Simulation summary

r²SCAN+rVV10 predicts that Si2Cl6 on clean Rh(111) (coverage 1.01 per nm², intact) (remark: at best metastable, as a reacted form is lower in r2SCAN+rVV10) has a shortest Cl-Rh bond length between adsorbate and surface of 2.50 Å, a largest change in Si–Cl bond distance upon adsorption of 0.039 Å and a maximum adsorption-induced Si–Si bond length change of 0.029 Å.